Computed values

Pt2Ni2Cu3Ru in I4mm
functional: r2SCAN-L
remark: doubtful: it includes the strain energy of another functional's geometry
energy of mixing from PtNiCu2 and PtNiRu2 in the P4mm structure: 112.7 meV/atom